## MgMn2N2 in C2/m
r²SCAN results
volumetric mass density: 5.14 g/cc
formation energy ΔEcp relative to the most competing phases: -14 meV/atom
cohesive energy per atom: 4.25 eV/atom
electronic DOS g(EF): 0.23 per eV per atom

## CaMg4O5 in C2/m
HSE results
calculated Eg: 6.09 eV

## Y2Ir5P2 in R-3m
r²SCAN results
heat of formation: -0.86 eV/atom

## Bi2Sb2Te3Se3 in R3m
HSE results
calculated minimum direct energy gap: 0.54 eV

## Tl2BaHgSe4 in I222
r2SCAN+rVV10 results
bulk modulus B: 39 GPa

## PdV2S4 in I-4m2
r²SCAN results
magnetic moment per atom: 0.00 μB/atom

## BiCl3 in P21/m
HSE results
calculated minimum direct energy gap: 4.08 eV

## MgGa2 in P63/mmc
GGA-PBE results
magnetic moment per atom: 0.00 μB/atom

## full-Heusler CsK2Sb
HSE results
mean atomic volume: 40.8 Å^3/atom

## GaAlB2S6 in P1
a learned potential, on a structure that the potential relaxed and DFT didn't results
V_MLIP (MLIP-relaxed geometry, not DFT-relaxed): 19.55 Å^3/atom
MLIP formation energy (MLIP-relaxed structure, no DFT relaxation): -0.721 eV/atom
MLIP energy above competing phases (MLIP-relaxed structure, no DFT relaxation): 85 meV/atom

## Ir2SbAsTe2 in P21
r²SCAN results
shear modulus G: 93 GPa
tensile modulus: 229 GPa

## Fe2SeS3 in Pmn21
the RPA on the volume (on PBEsol's orbitals) results
V0 (RPA): 14.34 Å^3/atom

## TlLuZr3S8 in P-3m1
r2SCAN+rVV10 results
bulk modulus B: 27 GPa

## La5P2S3 in I4/mmm
r²SCAN results
heat of formation: -2.23 eV/atom

## Y2NiAl4Si2 in I4/mmm
r²SCAN results
volumetric mass density: 4.13 g/cc
cohesive energy per atom: 4.72 eV/atom
electronic DOS g(EF): 0.33 per eV per atom

## Hf2TaCo2Si3 in Cmcm
GGA-PBE results
mean atomic volume: 14.7 Å^3/atom

## CsGdCdTe3 in Cmcm
GGA-PBE results
heat of formation: -1.12 eV/atom

## CuMnF6 in P-1
r2SCAN+U results
calculated minimum direct energy gap: 0.77 eV

## Pd3AuS4 in P42/m
r²SCAN results
shear modulus G: 32 GPa
tensile modulus: 88 GPa

## Ce7O12 in R-3
r²SCAN results
largest atomic magnetic moment: 0.58 μ_B
magnetization: 0.16 T
abs(P(EF)): 100 %
ferromagnetic stabilization energy relative to the lowest competing magnetic order: 7 meV per magnetic atom

## MgCrV2O6 in R3
r²SCAN results
volumetric mass density: 4.65 g/cc
formation energy ΔEcp relative to the most competing phases: 48 meV/atom
cohesive energy per atom: 5.81 eV/atom
electronic DOS g(EF): 0.60 per eV per atom

## cubic spinel ZnV2O4, kelvin: 600
PBEsol+DMFT on the frontier bands at 600 K, paramagnetic results
band gap in the paramagnetic state (frontier-band DMFT): 1.6 eV
screened local moment along a single axis in paramagnetic frontier-band DMFT: 2 μ_B
z component of the instantaneous local moment in frontier-band DMFT: 1.99 μ_B

## Li3Ni4F18 in P1
r2SCAN+U results
largest atomic magnetic moment: 1.00 μ_B
magnetization: 0.05 T

## BaSrTiGeO6 in R3m
r²SCAN results
bulk modulus B: 181 GPa